DFT results

| Compound | Symmetry | Case | Method | Remark | Total magnetic moment per atom [μB per atom] | observed |
|---|---|---|---|---|---|---|
| VWS4 | P-6m2, No. 187 | sheared by +4.5% between the [0001] and [11-20] axes | GGA-PBEsol | - | 0.07 | - |
| SmO | Fm-3m, No. 225 | external pressure of 12 GPa | GGA-PBE | - | 2.90 | - |
| VTiO4 | Pmmm, No. 47 | -1.5% (001) biaxial strain | GGA-PBE | - | 0.17 | - |
| ZnMnP4 | P21/c, No. 14 | - | GGA-PBE | - | 0.00 | - |
| SbFeO3 | R3m, No. 160 | +1.5% uniaxial deformation along [0001] | GGA-PBE | - | 0.00 | - |
| ZrCo7Si8 | Pmmm | - | LDA | - | 0.04 | - |
| hematite (Fe2O3) | - | ferromagnetic | r²SCAN | - | 2.00 | Fe2O3 (α (hematite), R-3c): saturation moment per atom = 0.002 μB (in a saturating field, along perpendicular to [111], weak ferromagnetic moment of canted antiferromagnet) |
| PdCo2Fe3 | P4/mmm, No. 123 | - | RPBE | - | 2.05 | - |
| InCo4Fe2Ge | R-3m, No. 166 | - | GGA-PBEsol | - | 1.34 | - |
| Ti2NiFeO6 | R3, No. 146 | - | PBE+U | - | 0.00 | - |
| Fe2RuNi | P2/m | on the lattice of Fe2CoNi | LDA | - | 0.31 | - |
| VCdBaO4 | I4mm, No. 107 | - | GGA-PBEsol | - | 0.12 | - |
| RuHfPb2O6 | Fm-3m, No. 225 | - | r²SCAN | - | 0.20 | - |
| V2Ag3SbO6 | C2/m, No. 12 | - | r²SCAN | - | 0.00 | - |
| AuMn3La2Si4 | P-4m2, No. 115 | +1.5% (001) biaxial strain | LDA | doubtful | 0.51 | - |
| Pd9Gd2Ge3 | C2/c, No. 15 | - | PBE+U | - | 1.03 | - |
| NbV2TiO8 | C2/m, No. 12 | +1.6% (010) biaxial strain | GGA-PBEsol | - | 0.25 | - |
| NiLi2Na4O4 | P21/m, No. 11 | - | r²SCAN | - | 0.18 | - |
| Fe4Co3Pd | Cmmm | - | r²SCAN | - | 2.27 | - |
| CoCu | P-3m1 | - | GGA-PBE | - | 0.80 | - |
| CrPtS4 | P2/m | +2% biaxial strain in the (100) plane | rVV10 | - | 0.41 | - |
| VMoSe4 | P-6m2, No. 187 | - | rev-vdW-DF2 | - | 0.13 | - |
| Ni2FeTeO6 | R3, No. 146 | +1% (0001) biaxial strain | GGA-PBE | not the ground state; doubtful | 0.81 | - |
| Mn21In2B6 | Fm-3m | - | GGA-PBE | - | 0.79 | - |
| MnTl5F9 | Pmc21, No. 26 | - | r²SCAN | - | 0.20 | - |
| Ru3Cr2Si | P63/mmc, No. 194 | - | GGA-PBE | - | 0.00 | - |
| ScLaBiFeO6 | R3 | +1.6% biaxial strain in the (0001) plane | GGA-PBEsol | - | 0.50 | - |
| ordered NbW0.5Mo0.5O4 | C2/m, No. 12 | - | RPBE | - | 0.07 | - |
| Cu9EuMg2 | P63/mmc, No. 194 | - | PBE+U | - | 0.00 | - |
| Co2RhAl | R-3m, No. 166 | in the IrRhCo2 lattice | RPBE | - | 0.77 | - |
| CrNbTaC3 | Imm2, No. 44 | in the TaNbWC3 lattice | GGA-PBEsol | - | 0.35 | - |
| CoBaF4 | Cmc21, No. 36 | +0.5% (001) biaxial strain | GGA-PBEsol | - | 0.50 | - |